DFT results

formula; case; method; remark; quadrupole coupling C_Q of ¹⁷O [MHz]; field-gradient asymmetry η
a-InGaZnO₄ (low density, 4.75 g/cc); "O atom (bonded to 1 In and 2 Zn; 2.83 Å from the defect) at interstitial H (charge -1; as a hydroxyl; nearest metals Ga at 2.4 Å, Zn at 2.6 Å, In at 2.8 Å, Zn at 3.3 Å and Zn at 3.4 Å)"; r2SCAN meta-GGA; "such values missed their lab check; a learned potential made the glass; metals trap two of the electrons, and in HSE06 such forms are almost never as stable as charge +1; includes a lasting rearrangement of the glass"; 4.25; 0.73